Calculated properties

Task: estimate the r²SCAN result for the GeMoO4(301) surface (space group No. 109).
Answer: surface energy per unit area 1.1 J m-2

Task: estimate the r²SCAN result for the SrGe2(001) surface (space group No. 62).
Answer: surface energy per unit area 0.5 J m-2

Task: estimate the PBEsol result for the V2Ru3In(001) surface (space group No. 123).
Answer: surface energy per unit area 1.7 J m-2

Q: What does r²SCAN give for the Ag2ZnSiTe4(110) surface (space group No. 82)?
A: The surface energy per unit area is 0.4 J m-2.

Q: What does r²SCAN give for the Mn2CoSi(112) surface (space group No. 119)?
A: The surface energy per unit area is 1.7 J m-2.

Task: estimate the r²SCAN result for the Ba6ZrS8(311) surface (space group No. 225).
Answer: surface energy per unit area 0.6 J m-2

Q: What does r²SCAN give for the Fe3Ir8(113) surface (space group No. 12)?
A: The surface energy per unit area is 2.3 J m-2.

Q: What does r²SCAN give for the Na2S(11-23) surface (space group No. 194) (remark: perhaps lowered by a distortion)?
A: The surface energy per unit area is 0.4 J m-2.

Task: estimate the r²SCAN result for the RbZnSn3(011) surface (space group No. 63).
Answer: surface energy per unit area 0.4 J m-2

Task: estimate the r²SCAN+rVV10 result for the monoclinic K2TeBr6(10-1) surface (space group No. 14).
Answer: surface energy per unit area 0.2 J m-2

Task: estimate the r²SCAN result for the CuCdP(110) surface (space group No. 216) (remark: perhaps lowered by a distortion).
Answer: surface energy per unit area 0.4 J m-2

Q: What does r²SCAN+rVV10 give for the (021) surface of Sr2HfS4 (space group Pbam)?
A: The surface energy per unit area is 0.7 J m-2.

Q: What does r²SCAN give for the (011) surface of Hf6Fe5Cu (space group Immm)?
A: The surface energy per unit area is 2.4 J m-2.

Q: What does r²SCAN give for the Sr4PbO6(11-23) surface (space group No. 167)?
A: The surface energy per unit area is 1.0 J m-2.

Task: estimate the r²SCAN result for the CuAl2-type Ta2Ni(100) surface (space group No. 140) (spin-unpolarized).
Answer: surface energy per unit area 3.0 J m-2

Task: estimate the r²SCAN+rVV10 result for the (101) surface of Li2B2S5 (space group Cmcm).
Answer: surface energy per unit area 0.3 J m-2

Task: estimate the r²SCAN+rVV10 result for the (101) surface of chalcopyrite CuInS2 (space group I-42d).
Answer: surface energy per unit area 0.7 J m-2

Q: What does r²SCAN+D4 give for the (010) surface of C6O3N6 (space group P21)?
A: The surface energy per unit area is 0.1 J m-2.

Task: estimate the r²SCAN result for the Cs2ZrBi2(130) surface (space group No. 72).
Answer: surface energy per unit area 0.1 J m-2

Q: What does r²SCAN give for the NbNi(001) surface (space group No. 63) (spin-unpolarized)?
A: The surface energy per unit area is 2.5 J m-2.

Task: estimate the r²SCAN+rVV10 result for the (101) surface of HfO2 (space group P42/nmc).
Answer: surface energy per unit area 1.5 J m-2

Q: What does r²SCAN give for the (170) surface of Zr2CuGeSi3 (space group Cmcm)?
A: The surface energy per unit area is 1.6 J m-2.

Q: What does r²SCAN+rVV10 give for the ordered Hf0.5Zr0.5O2(11-1) surface (space group No. 2)?
A: The surface energy per unit area is 1.6 J m-2.

Q: What does r²SCAN give for the V8Ga(22-43) surface (space group No. 148)?
A: The surface energy per unit area is 2.4 J m-2.